Within MACE-MPA-0 (machine-learned potential), a RbTlZn₂Sb₂(112̄0) slab (P3̄m1) (6.8 Å thick film) is found to have an E_surf of 0.4 J m⁻².
Within GGA-PBEsol, the (100) surface of CoPtPdNi (I-4m2) (3.8 Å film) is found to have an E_surf of 2.3 J m⁻².
Within GGA-PBEsol, a MnP-type WP(010) slab (9.7 Å thick film) is found to have an E_surf of 2.3 J m⁻².
a Ni₈Sb(100) slab (I4/mmm) (11.3 Å thick film) was studied in vdW-DF-C09 (remark: doubtful: it includes the strain energy of another functional's geometry), where its E_surf equals 2.9 J m⁻².
a Nb₂Te₃(100) slab (C2/m) (12.4 Å thick film) was studied in HSE12 (remark: doubtful: it includes the strain energy of another functional's geometry), where its E_surf equals 0.0 J m⁻².
a CaNi₄Si₆(001) slab (I4̄2m) (12.6 Å thick film) was studied in r2SCAN+rVV10, where its E_surf equals 1.4 J m⁻².
Within r2SCAN+D4+SOC, the (100) surface of RbLiCl2 (Cmcm) (6.1 Å film) (remark: doubtful: it includes the strain energy of another functional's geometry) is found to have an E_surf of 0.3 J m⁻².
a NbAu₂(001) slab (Cmcm) (9.6 Å thick film) was studied in HSE (remark: doubtful: it includes the strain energy of another functional's geometry), where its E_surf equals 1.1 J m⁻².
Within MS1, the (100) surface of LaAu3As2 (P-1) (8.4 Å film) (remark: doubtful: it includes the strain energy of another functional's geometry) is found to have an E_surf of 0.6 J m⁻².
Within r²SCAN, a Sr2PbO4-type Mn₂GeO₄(010) slab (4.6 Å thick film) (remark: not the ground state) is found to have an E_surf of 1.2 J m⁻².
a SrLa₂(110) slab (I4/mmm) (10.6 Å thick film) was studied in MACE-MPA-0 (machine-learned potential), where its E_surf equals 0.5 J m⁻².
Within PET-OMat-S (machine-learned potential), a MgRh₂Si(001) slab (Cmcm) (17.5 Å thick film) is found to have an E_surf of 1.7 J m⁻².
Within GGA-PBEsol, a Fr₂TaOCl₅(100) slab (I4mm) (10.6 Å thick film) is found to have an E_surf of 0.1 J m⁻².
a Ti₃WRu₂(110) slab (P4/mmm) (8.7 Å thick film) was studied in MS0 (remark: doubtful: it includes the strain energy of another functional's geometry), where its E_surf equals 2.9 J m⁻².
The (001) surface of LaZrTe3 (C2/m) (9.4 Å film) was studied in GGA-PBEsol, where its E_surf equals 0.3 J m⁻².
Within HSE, a HfSi₂(112̄0) slab (P6₂22) (10.6 Å thick film) (remark: doubtful: it includes the strain energy of another functional's geometry) is found to have an E_surf of 1.9 J m⁻².